DFT results

* FePt2Ni2 (C2/m): GGA-PBEsol cell volume per atom 13 Å³ per atom
* In2CoNiSb2 (R3m), -0.5% biaxial strain in the (10-10) plane: LDA theoretical energy gap 0.0 eV
* CsScS2 (C2/c): LDA (remark: doubtful: it includes the strain energy of another functional's geometry) ΔEf -1.8 eV atom⁻¹
* Si5C (P3m1), 6 GPa: GGA-PBEsol density of electronic states g(E) within roughly 0.2 eV on either side of the Fermi level 0.171 states/eV per atom